Computed values

* tetragonal Sc2RuZn4 [P4/nmm, #129], (100) facet, d_slab = 13.4 Å: HSE (remark: doubtful: it includes the strain energy of another functional's geometry) surface energy σ 1.5 J/m²
* orthorhombic Sr2CaAu [Pnma, #62], (010) facet, d_slab = 15.5 Å: HSE (remark: doubtful: it includes the strain energy of another functional's geometry) surface energy σ 0.4 J/m²
* rhombohedral MgCrO3 [R-3, #148], (0001) facet, d_slab = 9.1 Å: HSEsol (remark: doubtful: it includes the strain energy of another functional's geometry) surface energy σ 0.6 J/m²
* tetragonal YSc4Pd5 [P4/mmm, #123], (110) facet, d_slab = 7.0 Å: PET-OMAD-S (machine-learned potential) surface energy σ 1.2 J/m²
* Hf2PdCu [P4/mmm], (110) surface, 6.9 Å film: GGA-PBEsol surface energy σ 1.9 J/m²
* tetragonal Hf4CN3 [P4/mmm, #123], (110) facet, d_slab = 11.3 Å: r²SCAN+D3(BJ)+SOC (remark: doubtful: it includes the strain energy of another functional's geometry) surface energy σ 2.1 J/m²
* rhombohedral V2Mo2Al3 [R-3m, #166], (0001) facet, d_slab = 12.3 Å: r²SCAN surface energy σ 2.2 J/m²
* monoclinic Mg5Pd6Sn [P2/m, #10], (001) facet, d_slab = 19.9 Å: vdW-DF3-opt1 (remark: doubtful: it includes the strain energy of another functional's geometry) surface energy σ 1.3 J/m²
* tetragonal Rb4IrO4 [I4/m, #87], (100) facet, d_slab = 16.3 Å: HSE (remark: not the ground state) surface energy σ 0.4 J/m²
* scheelite-type europium(II) molybdate, (001) facet, d_slab = 11.5 Å: GGA-PBEsol surface energy σ 0.5 J/m²
* tetragonal Mg2SeTe [I-42d, #122], (110) facet, d_slab = 13.1 Å: optB86b-vdW (remark: doubtful: it includes the strain energy of another functional's geometry) surface energy σ 0.5 J/m²
* La4RhIn [C2/c], (001) surface, 5.6 Å film: GGA-PBEsol surface energy σ 0.9 J/m²
* orthorhombic PdAu [Pmma, #51], (100) facet, d_slab = 9.3 Å: GGA-PBEsol surface energy σ 1.3 J/m²
* orthorhombic ScHfNi [Pnma, #62], (001) facet, d_slab = 15.3 Å: r²SCAN surface energy σ 1.8 J/m²
* rhombohedral Ti3AgS6 [R-3, #148], (11-20) facet, d_slab = 5.8 Å: GGA-PBEsol surface energy σ 0.6 J/m²
* tetragonal InAl2P2Sb [I-4m2, #119], (100) facet, d_slab = 8.2 Å: DFT-LDA (remark: doubtful: it includes the strain energy of another functional's geometry) surface energy σ 0.8 J/m²